First-principles data

Task: estimate the r2SCAN meta-GGA result for a Sn_Si-Cᵢ pair in c-Si (charge 0, Cs symmetry, local vibrational mode: the 3rd highest of 3, mostly of atoms other than the defect's C).
Answer: fractional contribution to the mode kinetic energy from a Si neighbour 1.79 Å away from the C of the defect 0.33, fractional contribution to the mode kinetic energy from a Si neighbour 1.78 Å away from the C of the defect 0.31 and fractional contribution to the mode kinetic energy from a Si neighbour 1.74 Å away from the C of the defect 0.14

Q: What does r2SCAN meta-GGA give for Si on Zr's site in monoclinic ZrO2 (space group P21/c) (charge 0, C1 symmetry, local vibrational mode: the 3rd highest of 3) (remark: the structure may be metastable in r2SCAN; may lie within the host's longitudinal optical band)?
A: The proportion of the vibrational mode's kinetic energy localised on the silicon of the defect is 0.35, the modal KE fraction (O neighbour, 1.66 Å from defect Si) is 0.22, the modal KE fraction (O neighbour, 1.67 Å from defect Si) is 0.18 and the modal KE fraction (O neighbour, 1.71 Å from defect Si) is 0.12.

Q: What does r2SCAN meta-GGA give for C on O's site in β-Ga2O3 (space group C2/m) (charge +4, at a 4-fold site of Ga and a 3-fold site of O, C1 symmetry, local vibrational mode: the highest of 3 found about its light atoms) (remark: further local modes may be missing)?
A: The proportion of the vibrational mode's kinetic energy localised on the carbon of the defect is 0.73, the modal KE fraction (O neighbour, 1.28 Å from defect C) is 0.18 and the modal KE fraction (O neighbour, 1.29 Å from defect C) is 0.08.

Task: estimate the r2SCAN meta-GGA result for a Hᵢ-Nᵢ pair in 4H-SiC (4H polytype, charge +1, Cs symmetry, local vibrational mode: the 3rd highest of 5, mainly a stretch of C-N).
Answer: fractional contribution to the mode kinetic energy from a C neighbour 1.09 Å away from the H of the defect 0.52, proportion of the vibrational mode's kinetic energy localised on the nitrogen of the defect 0.46 and tilt of the defect N atom's oscillation direction away from the c-axis 69 deg

Task: estimate the r2SCAN meta-GGA result for a B_Ga-Zn_Ga pair in alpha-GaN (charge -1, C1 symmetry, local vibrational mode: the 5th highest of 8, mainly a stretch of N-B, in a phonon gap).
Answer: modal KE fraction (N neighbour, 1.70 Å from defect B) 0.34, proportion of the vibrational mode's kinetic energy localised on the boron of the defect 0.28, modal KE fraction (N neighbour, 1.68 Å from defect B) 0.10, modal KE fraction (N neighbour, 1.67 Å from defect B) 0.06 and tilt of the defect B atom's oscillation direction away from the c-axis 15 deg

Task: estimate the r2SCAN meta-GGA result for a C_O-C_O pair in alpha-quartz SiO₂ (charge -1, C1 symmetry, local vibrational mode: the highest of 2, shared by the defect's C and C, in a phonon gap).
Answer: fraction of the mode's kinetic energy on one of the two C atoms of the defect 0.46, mode kinetic energy fraction on the second of the defect's two C atoms 0.20, squared amplitude of the normalized mass-weighted eigenvector on an O atom close to the defect 0.07, fractional contribution to the mode kinetic energy from a Si neighbour 1.80 Å away from the C of the defect 0.06, fractional contribution to the mode kinetic energy from a Si neighbour 1.82 Å away from the C of the defect 0.04 and angle between the c axis and the displacement of one of the two C atoms in the defect 56 deg

Q: What does r2SCAN meta-GGA give for a F_O-N_O pair in ordered Hf₀.₅Zr₀.₅O₂ (space group Pc) (polar orthorhombic phase, Hf and Zr in alternate (001) planes, charge +2, at a 3-fold site of O, C1 symmetry, local vibrational mode: the only one) (remark: the structure may be metastable in r2SCAN; may lie within the host's longitudinal optical band)?
A: The proportion of the vibrational mode's kinetic energy localised on the nitrogen of the defect is 0.40 and the modal KE fraction (O neighbour, 1.55 Å from defect N) is 0.30.

Task: estimate the r2SCAN meta-GGA result for interstitial C in zinc-blende SiGe (space group F-43m) (an ordered alloy, charge 0, C2v symmetry, local vibrational mode: the 2nd highest of 3, mainly a stretch of Ge-C).
Answer: proportion of the vibrational mode's kinetic energy localised on the carbon of the defect 0.88, fractional contribution to the mode kinetic energy from a Ge neighbour 1.84 Å away from the C of the defect 0.09 and angular deviation from ⟨100⟩ of the motion of the carbon atom in the defect 0 deg

Task: estimate the r2SCAN meta-GGA result for interstitial O in bixbyite In2O3 (space group Ia-3) (charge +2, C1 symmetry, local vibrational mode: the 2nd highest of 2, an asymmetric O-O-O stretch).
Answer: proportion of the vibrational mode's kinetic energy localised on the oxygen of the defect 0.56, normalised kinetic energy distribution (KED) weight in the mode for a neighbouring O atom 1.46 Å away from the defect's O 0.25, normalised kinetic energy distribution (KED) weight in the mode for a neighbouring O atom 1.44 Å away from the defect's O 0.18 and angular deviation from ⟨110⟩ of the motion of the oxygen atom in the defect 8 deg

Task: estimate the r2SCAN meta-GGA result for a C_O-Sr_Hf pair in monoclinic HfO₂ (charge +2, at a 3-fold site of O, C1 symmetry, local vibrational mode: the highest of 3, mainly a stretch of O-C).
Answer: proportion of the vibrational mode's kinetic energy localised on the carbon of the defect 0.63, modal KE fraction (O neighbour, 1.30 Å from defect C) 0.33 and modal KE fraction (O neighbour, 1.35 Å from defect C) 0.04

Task: estimate the r2SCAN meta-GGA result for an Al_Ga-V_O pair in InGaZnO₄ (space group P2/m) (Ga and Zn ordered in rows, charge +2, C1 symmetry, local vibrational mode: the 2nd highest of 4) (remark: the structure may be metastable in r2SCAN).
Answer: proportion of the vibrational mode's kinetic energy localised on the aluminum of the defect 0.35, fractional contribution to the mode's kinetic energy from the larger contributor of 2 oxygen atoms 1.76 Å from the defect's aluminum 0.31 and fraction of the mode's kinetic energy on an O atom 1.76 Å from the defect's Al (smaller fraction of 2 such atoms) 0.26

Q: What does r2SCAN meta-GGA give for a N_Se-Ta_W pair in 2H-WSe₂ (2H polytype, at the measured lattice, charge -1, Cs symmetry, local vibrational mode: the 2nd highest of 4)?
A: The proportion of the vibrational mode's kinetic energy localised on the nitrogen of the defect is 0.94 and the tilt of the defect N atom's oscillation direction away from the c-axis is 9 deg.

Q: What does r2SCAN meta-GGA give for a C_Al-C_O pair in α-Al₂O₃ (space group R3̄c) (charge -1, C1 symmetry, local vibrational mode: the 3rd highest of 3) (remark: may lie within the host's longitudinal optical band)?
A: The fraction of the mode's kinetic energy on one of the two C atoms of the defect is 0.17, the squared amplitude of the normalized mass-weighted eigenvector on an O atom close to the defect is 0.15, the mode kinetic energy fraction on the second of the defect's two C atoms is 0.14, the modal KE fraction (O neighbour, 1.43 Å from defect C) is 0.12 and the modal KE fraction (O neighbour, 1.45 Å from defect C) is 0.11.

Task: estimate the r2SCAN meta-GGA result for Mg on Zn's site next to interstitial H in wurtzite ZnO (space group P63mc) (charge +1, Cs symmetry, local vibrational mode: the highest of 7 found about its light atoms, mainly a stretch of O-H).
Answer: proportion of the vibrational mode's kinetic energy localised on the hydrogen of the defect 0.94, modal KE fraction (O neighbour, 0.97 Å from defect H) 0.06 and tilt of the defect H atom's oscillation direction away from the c-axis 14 deg

Task: estimate the r2SCAN meta-GGA result for a C_Ge-Hᵢ pair in diamond-cubic Ge (space group Fd3̄m) (at the measured lattice, charge -1, C3v symmetry, local vibrational mode: the 3rd highest of 4, 2-fold degenerate).
Answer: proportion of the vibrational mode's kinetic energy localised on the carbon of the defect 0.89, proportion of the vibrational mode's kinetic energy localised on the hydrogen of the defect 0.03, mode KE fraction on one Ge at 2.06 Å from defect C (max. of 3 values) 0.03, kinetic energy fraction of the mode localized on the 2nd largest contributor of the 3 Ge neighbors at 2.06 Å from the defect C 0.03 and fraction of the mode's kinetic energy on a Ge atom 2.06 Å from the defect's C atom (3rd largest fraction among 3 such atoms) 0.03